La3P2S(11-20) (space group P-3m1) (4.2 Å thick film) was studied in DFT-r2SCAN, where its surface energy equals 1.08 J/m².

Bi substituting for Si (BiSi) in Mn5Si3-type Y5Si3 (substitution level 1/12) was studied in DFT-HSE06, where its density of states within about 0.4 eV of the Fermi level equals 0.448 states/eV per atom.

Within PET-OMat-S (machine-learned potential), a neutral Pb interstitial in Pb2Sn4Se5Te (space group P3m1) (36-atom cell, from the pure elements) (remark: doubtful: a label or description may not fit the structure that was computed) is found to have a formation energy of 1.42 eV.

Within DFT-r2SCAN, Cu substituting for Ge in chalcopyrite ZnGeP2 (space group I-42d) (1 in 8) is found to have a lattice constant a of 5.430 Å, a lattice constant c of 10.68 Å, a mean distance from the doped site to its 4 nearest neighbours of 2.258 Å and a change in volume per atom of -1.059 %.

Within r2SCAN+rVV10, Fr3FeF6 (space group Fm-3m) (remark: doubtful) is found to have a mean electron effective mass of 6.88 electron masses.

A thin (010)-oriented layer of GaAlN2 (thickness ≈ 8 Å, B substituted for the outermost Ga) was studied in DFT (LDA), where its electron affinity equals 4.31 eV.

Ge substituting for Si (GeSi) in Mn2Co3Si (space group Cmmm) (substitution level 1/6) was studied in DFT-PBEsol, where its density of states within about 0.4 eV of the Fermi level equals 0.574 states/eV per atom, its spin polarisation near the Fermi level equals 71.72 %, its net spin moment of the cell equals 54.01 μB and its largest spin moment on one atom equals 3.003 μB.

A neutral vacancy on the O sublattice (VO) (site 2 of 4) in MgZrSi2O7 (space group C2) (supercell size: 33 atoms) was studied in DFT-HSE06, where its theoretical widest gap near the Fermi level equals 3.573 eV and its theoretical gap between filled and empty levels equals 3.573 eV.